DFT results

Q: What does rev-vdW-DF2 give for the Co(CO) adsorbate on the CoSi(100) slab with mixed Co–Si termination and a pre-existing adlayer of 9.4 SiCl units per nm² (1.17 nm² surface supercell) (remark: the layer rearranges into a higher form than its reference, and a lower one may exist)?
A: The shortest bond from adsorbate Co to surface Si is 2.28 Å, the shortest bond from adsorbate Co to surface Co is 2.60 Å, the Co-C bond length within the adsorbate is 1.74 Å and the C-O bond length within the adsorbate is 1.16 Å.

Task: estimate the rev-vdW-DF2 result for Co(iPr-amd)2 adsorbed on Si-terminated CoSi2(111) precovered with 16.1 Si per nm² (1.49 nm² cell, iPr-amd: N,N'-diisopropylacetamidinate).
Answer: shortest bond from adsorbate Co to surface Si 2.59 Å, longest C-C bond length within the adsorbate 1.54 Å, longest Co-N bond length within the adsorbate 1.97 Å and longest C-N bond length within the adsorbate 1.47 Å